Zinc replacing platinum (ZnPt) in α-Pt2Si (Zn doping level: 6.25%) was studied in DFT-LDA, where its density of states within about 0.4 eV of the Fermi energy equals 0.328 states/eV per atom.

A neutral calcium antisite on the tin site (CaSn) in CaLaAuSn in F-43m (32-atom simulation cell, with respect to the elemental phases) was studied in AM05 (remark: doubtful: it includes the strain energy of another functional's geometry), where its E_form equals 1.76 eV.

Within r²SCAN+D3(BJ), TiPtSe3Te in P3m1 is found to have a lattice parameter along the a axis of 3.727 Å and a length of lattice vector c of 11.46 Å.

Within r²SCAN, chlorine replacing iodine (ClI) (site 2 of 2) in InSnI3 in Cmcm (1/18 substitution) (remark: doubtful: it includes the strain energy of another functional's geometry) is found to have an energy of substitution of -0.47 eV.

Within r²SCAN+SOC, the (11-20) facet of Ba2PtPdGa6 in R-3m (13.1 Å thin film) (remark: doubtful: it includes the strain energy of another functional's geometry) is found to have an E_surf of 0.81 J/m2.

Within HSE06+D3(BJ), an ultrathin sheet of Pt2PdSe6 in P-31m (thickness 1 layer) is found to have a computed band gap E_g of 1.57 eV.

Within r²SCAN, Ba2AgHg3Ga6 in P-6m2 is found to have a density of states within about 0.4 eV of the Fermi energy of 0.343 states/eV per atom and a highest Γ-point phonon frequency of the simulation cell of 174.0 cm^-1.

Within MS-B86bl, Tm2Pd2In in P4/mbm is found to have a density of states within about 0.2 eV of the Fermi energy of 2.135 states/eV per atom, an electron spin polarization in an energy window around E_F of -75.68 % and a largest local magnetic moment (spin contribution) of 1.531 μB.

La2Ru3Ni in R-3m was studied in N12 (remark: doubtful: the average over energy may be far from the value at the Fermi level itself, and can even change the other way), where its density of states within about 0.4 eV of the Fermi energy equals 0.953 states/eV per atom.

ordered HfPt6Al0.5Ga0.5 in I4/mmm was studied in HISS, where its density of states within about 0.4 eV of the Fermi energy equals 0.372 states/eV per atom and its mixing enthalpy with respect to P4/mmm HfPt6Ga and P4/mmm HfPt6Al equals 0.590 meV per atom.

Within TM, gold replacing mercury (AuHg) (site 2 of 2) in ordered Cd0.5Hg0.5Te in P3m1 (1/8 substitution) (remark: doubtful: it includes the strain energy of another functional's geometry) is found to have an energy of substitution of 0.76 eV.

Within HSE06+D3(BJ), Hg3In2GaTe3I3 in P31m is found to have a volume of 33.7 A^3/atom.

Zirconium replacing hafnium (ZrHf) (site 2 of 3) in Hf3TaN4 in Pmm2 (1/12 substitution) was studied in r²SCAN+SOC, where its energy of substitution equals -0.13 eV.

Within HISS, a (010)-cut slab of BaSr2Ga2Si2 (about 12 Å thick, orientation given in the ordered crystal's axes, with sodium in place of the outermost barium) is found to have a vacuum work function of 3.23 eV.

Within GGA-PBEsol, tin replacing indium (SnIn) in NiCu2In in P4/mmm (1/8 substitution) is found to have a density of states within about 0.4 eV of the Fermi energy of 0.454 states/eV per atom.

Within GGA-PBEsol, ruthenium replacing titanium (RuTi) in A15 Ti3Au (1/24 substitution) is found to have a density of states within about 0.4 eV of the Fermi energy of 0.989 states/eV per atom.

Within r²SCAN+rVV10, RbLaTl2Br6 in R3 (remark: doubtful: it relaxed to a cell whose proportions differ from the given one's by over 8%) is found to have a formation enthalpy of -1.84 eV atom⁻¹.

ordered Mg2.5Zn0.5Ag2 in P4/mmm was studied in AM05 (remark: doubtful), where its density of states within about 0.4 eV of the Fermi energy equals 0.275 states/eV per atom.

Within SCAN+rVV10, the (001) facet of PtPd6Au2 in C2/m (15.8 Å thin film) is found to have a vacuum work function of 5.32 eV.

Within HSE, the (0001) facet of Sr3MnN3 in P63/m (7.8 Å thin film) is found to have an ionization potential (IP) of 2.98 eV.

The neutral oxygen interstitial (O_i) in Ac2PH2Br in P-3m1 (24-atom simulation cell, with respect to the elemental phases) was studied in GGA-PBEsol, where its E_form equals -3.57 eV.

Mg4ScTi3Rh4Pt4 in P-42m was studied in GGA-PBEsol (remark: doubtful: the cell and its end members may not have kept one structure), where its mixing enthalpy with respect to P-42m MgScRhPt and P-42m MgTiRhPt equals -2.999 meV per atom.

The (11-20) facet of RuPt2Au in R-3m (8.3 Å thin film) was studied in PET-OMAD-S (machine-learned potential), where its E_surf equals 2.12 J/m2.

Within GGA-PBEsol, Ag4Tl4S6TeSe in P1 is found to have a volume of 26.3 A^3/atom.

Within r²SCAN+SOC, gallium replacing silicon (GaSi) (site 6 of 7) in Si7C3Ge4 in P1 (1/14 substitution) is found to have a density of states within about 0.4 eV of the Fermi energy of 0.074 states/eV per atom.

Within r²SCAN, a sheet of Hf2ZrS4Se2 in C2 (3 layers) is found to have a CBM depth below vacuum of 5.17 eV.

A neutral Pd-on-Ga antisite in ScPd2AgGa2 in P-3m1 (36-atom cell) was studied in r²SCAN, where its density of states within about 0.4 eV of the Fermi energy equals 0.411 states/eV per atom.

Within vdW-DF-cx, the (100) facet of AlAsO4 in Cmmm (12.0 Å thin film) (remark: doubtful: it includes the strain energy of another functional's geometry) is found to have an E_surf of 2.38 J/m2.

Within GGA-PBEsol, a neutral vacant cadmium site (VCd) (site 3 of 6) in MgCd6S3Te4 in R3m (periodic cell with 42 atoms) (remark: doubtful) is found to have a total spin magnetic moment of the cell of 0.416 μB and a largest local magnetic moment (spin contribution) of 0.059 μB.

Within rVV10, ordered GaSe0.75S0.25 in C2/m is found to have a formation enthalpy of -0.60 eV atom⁻¹.

Within r²SCAN, a neutral phosphorus antisite on the sulfur site (PS) (site 5 of 6) in NaYP2S6 in P-1 (40-atom simulation cell, with respect to the elemental phases) is found to have an E_form of 2.26 eV.

Li2TlI3 in P-4m2 was studied in HSE, where its computed largest gap near E_F equals 3.747 eV and its computed energy of the lowest unoccupied state relative to the highest occupied state equals 3.747 eV.